Computed values

compound  space group  system  functional  remark  result
single Co adatom on bare α-quartz SiO2(0001), closed by siloxane bridges  -  -  rev-vdW-DF2  the same calculation in r2SCAN+rVV10 missed its lab check on barriers; the search for paths was incomplete; a saddle lies slightly off the traced path  E_a for hopping along the second-fastest diffusion direction 0.082 eV
cubic Sc2O3  Ia-3  F on O's site, charge +1, atom: O with 4 Sc at 2.02 to 2.18 Å, 4.2 Å from the defect  r²SCAN  -  ground-state partial charge on oxygen from Bader analysis -1.37 e; O Bader charge variation ΔQ with respect to the perfect lattice 0.01 e
wurtzite GaN  P63mc  N on Ga's site, charge +3, spin 1/2, about Cs symmetry, nucleus: Ga with 4 N at 1.94 to 1.96 Å, 4.73 Å from the atom with the most spin, mean of 2 alike  r2SCAN on HSE06 geometries  -  N↑ − N↓ in the atom's Voronoi cell 0.003 electrons
amorphous InGaZnO4 containing an O_i defect  -  peroxide-type site, coordination in charge state 0: O_a (Zn 1.95 Å, Zn 2.06 Å), O_b (Ga 1.90 Å, In 2.32 Å)  r²SCAN  a learned potential made the glass; not checked against measurements, and a related check on crystals missed; a single hole may be bound too weakly; one site in one model  effective two-electron correlation energy (U_eff) -1.06 eV
the aqueous cleavage of the Si-C bond of Si(OSiH3)3-CH3 (a cluster model of a low-k organosilicate) by H3PO4  -  3 further explicit waters, etchant at 1 mol/L, direct path with no adduct  PBE0-D3(BJ)/SMD//B3LYP-D4  this method missed its lab check  activation free energy at 25 °C (largest rise from the reactants or any earlier minimum) 186.7 kJ mol⁻¹; common logarithm of the transition-state theory (TST) rate per bond per second in 1 molar etchant at 25 °C -19.9
*PF2 → *PF + *F on the Co/Si-terminated CoSi(100) facet  -  -  rev-vdW-DF2  -  F-P bond length in the transition state (breaking bond) 1.79 Å; transition-state imaginary-mode wavenumber with immobile slab atoms, sign dropped 105 cm-1; net adsorbate charge at the transition state from Bader analysis -0.34 e; E_ZPE(TS) − E_ZPE(IS) -0.05 eV
amorphous In-Ga-Zn oxide (In:Ga:Zn = 1:1:4)  -  O atom (bonded to 1 In, 1 Ga and 1 Zn; 3.45 Å from the defect) at an O vacancy (charge +2; the missing O was bonded to 1 In and 3 Zn; nearest metals Zn at 2.0 Å, Zn at 2.3 Å, In at 2.4 Å, Zn at 2.6 Å and Zn at 3.3 Å)  LAK on r2SCAN geometries  such values missed their lab check; a learned potential made the glass  NQCC C_Q for ¹⁷O 4.42 MHz
extra H atom at an interstitial site near the amorphous SiO2/amorphous InGaZnO4 interface  -  host a-SiO2, depth from interface 2: 0.3 Å, bonded neighbors: 1 O at q = +1, 1 In and 1 Zn at q = -1  TASK  one site in one model; one charge is only metastable; the H stays a proton, with its electrons on the stack's own atoms; a charge may be bound only by the small cell; its depth differs with its charge; the same calculation in HSE06 missed its lab check  (+1/0) charge transition level above the a-InGaZnO4 VBM 3.15 eV
the reaction Al(C2H5)3Cl* → Al(C2H5)2Cl* + C2H5* on Al-terminated θ-CuAl2(001)  -  -  harmonic transition-state theory on RPBE//rev-vdW-DF2  -  log10 of the forward rate constant in s⁻¹ at 200 °C 8.2; log10 of the forward rate constant in s⁻¹ at 300 °C 8.9; log10 of the forward rate constant in s⁻¹ at 400 °C 9.4; log10 of the reverse reaction rate per site in s⁻¹ at unit coverages and 300 °C 4.3
Si(100)-(2×1) passivated with one H per dimer atom (two per dimer)  -  etch step (*Ge)(*Si)(*SiH)SiH + HCl(g) → (*Si)(*SiH)SiHCl + *GeH (HCl breaking the Si-Ge back bond; Ge in place of one of the site's Si neighbours), 1.18 nm² slab cell  rev-vdW-DF2//r2SCAN+rVV10  not checked against measurements  pre-reaction adsorption energy, negative for a bound state -0.17 eV; energy of the product relative to the separated reactants -0.04 eV
(OH + H)/Ge(100)-(2×1) with one pair on every dimer and all pairs oriented alike along the row  -  band of the Hf-N stretch of N bonded to two C and Hf (mixed with the rock of CH3 bonded to N; skeletal bend at N bonded to two C and Hf; the 2nd highest in wavenumber of 3 such; one mode per cell) at the reacting site after the step O-H* + Hf(NEtMe)4 → O-Hf(NEtMe)3* + HNEtMe, 1.3 nm² per periodic cell  rev-vdW-DF2  not checked against measurements; the product may have lower forms  per-cell infrared absorption intensity for light polarized normal to the surface 0.0 km/mol
clean (111) surface of copper  -  Cl atom (bonded to As, and to Cu of the surface) of intact adsorbed AsCl3, coverage = 1.14/nm2  r2SCAN+rVV10  at best metastable, as a reacted form is lower  r(Cl-As) 2.32 Å; distance from adsorbate Cl to the bonded surface Cu atom 2.49 Å; height relative to the topmost heavy atom of the surface before adsorption 2.6 Å
fluorinated α-Al2O3(0001) with 10.2×10¹⁴ F/cm²  -  reaction Al* + 3 F* + Zn(C2H5)2(g) → Al vacancy + AlF2(C2H5)(g) + ZnF(C2H5)(g) at a top Al atom (originally bonded to 3 F and 3 O), for a reconstructed variant of the surface, lateral cell area 1.37 nm²  r2SCAN+rVV10  this method missed its lab check on which materials etch; the starting site has a lower form; the surface has many rebuilt forms, and lower ones may exist  overall reaction energy per atom removed 5.28 eV
wurtzite Ga0.75Sc0.25N doped with 16.7% B on the cation sites  -  fully relaxed, single Ga28Sc12B8N48 SQS  HSE06  the same calculation in r2SCAN+rVV10 missed its lab check  ε∞ (E ⊥ c) 5.45; ε_∞ parallel to c 5.57
gas-phase DEA pathway from InF3(CO) to F plus an InF2(CO)⁻ ion consisting of weakly bound subunits  -  -  B2GP-PLYP-D3(BJ)//ωB97X-D3(BJ)  not checked against measurements  thermochemical threshold at 0 K 1.44 eV
an isolated pair of neutral H and Sb atoms  -  lowest electronic state found, classical scattering by the repulsive part of the potential, by centre-of-mass energy  scalar-relativistic Hartree-Fock  not checked against measurements  diffusion cross-section Q⁽¹⁾ at E = 100 eV 1.20 Å²; diffusion cross-section Q⁽¹⁾ at E = 300 eV 0.553 Å²; diffusion cross-section Q⁽¹⁾ at E = 1000 eV 0.204 Å²; diffusion cross-section Q⁽¹⁾ at E = 3000 eV 0.0655 Å²